Computed values

According to rSCAN, a sheet of YFBr2 in P63/mmc (1 layer) has a theoretical electronic band gap of 4.4 eV.
According to r2SCAN, rhombohedral B6La2Y in #166 has an aggregate compressional wave velocity VP of 6.231 km/s, a polycrystalline transverse sound velocity of 3.618 km/s and a θD from elastic constants of 503.1 K.